Calculated properties

| Compound | Case | Method | Result |
|---|---|---|---|
| SiH2(NMe2)2 adsorbed on bare Cu(111) | coverage 1.14 per nm², intact | rev-vdW-DF2 | shortest bond length between an Si atom of the adsorbate and an Cu atom of the surface 2.38 Å |
| 180° ferroelectric domain wall lying in the (21-30) plane of wurtzite Al₀.₇₅₀Y₀.₂₅₀N | an IDB* with a kink every 2½ cells, whose step moves those kinks, one random arrangement of 216 sites | r2SCAN+rVV10 | single-domain lattice constant a 3.274 Å; unit-cell parameter c in the single-domain state 5.160 Å |